Simulation summary

We ran HSE06 on EuCa₂SnPb₃ (space group C2/c, No. 15) (remark: doubtful: it includes the strain energy of another functional's geometry) and found that its energy of mixing from EuCa2Sn4 and EuCa2Pb4 in the Immm structure is 2.078 meV/atom.